cyclo[CH₂CH₂CH₂CHCH](ads) on Al₃Ti(110), Al-terminated
functional: RPBE//rev-vdW-DF2
remark: the same calculation in rev-vdW-DF2 missed its lab check
adsorption energy (negative if bound): 0.14 eV
formation energy (against CH4(g) and H2(g)): 5.51 eV

RuCpEt(CO)2 adsorbed on Si0.5Ge0.5(100)-(2×1), with one H on each dimer atom, coverage 0.82 per nm², intact
functional: HSE06-D3//r2SCAN+rVV10
remark: not checked against measurements; one random arrangement of the alloy
adsorption energy (negative if bound): -0.66 eV

HCl adsorbed on α-quartz SiO2(10-10) with 7.6 vicinal silanols per nm², coverage 0.76 per nm², intact
functional: RPA+rSE@PBEsol//r2SCAN+rVV10
remark: not checked against measurements
adsorption energy (negative if bound): -0.30 eV

SiMe3(OMe) adsorbed on hydroxylated α-Al2O3(0001), with 15.3 bridging OH per nm², coverage 0.73 per nm², intact
functional: RPBE-D3//r2SCAN+rVV10
remark: not checked against measurements
adsorption energy (negative if bound): -0.77 eV